Calculated properties

Crystal; Symmetry; System; Functional; Remark; E_opt (vertical), electron photoionization to the conduction band from charge 0 [eV]
monoclinic hafnium dioxide; P21/c, No. 14; Fe_i, total spin moment of 3 μB in the +1 charge state and 2 μB in the 0 charge state; HSE06; "a lower electronic state was found; such energies were too low in their lab check"; 2.11